According to RPBE ΔSCF on r2SCAN+rVV10 geometries, a surface Rh atom (bonded to H and 9 Rh, and to Si of the adsorbate; 0.1 Å above the adsorbate-free surface's top heavy atom; one of 2 alike) beside intact adsorbed SiH2 on clean Rh(111) (θ = 1.01 nm⁻²) (remark: its lab check passed, but had no case like this; partly dissociated, with a bond stretched by over 18%; at best metastable, as a reacted form is lower) has a Rh 3d5/2 core-level binding energy (CLBE, Fermi-level reference, aligned to one measured peak) of 307.24 eV and a Rh 3d5/2 BE shift from the substrate signal of 0.02 eV.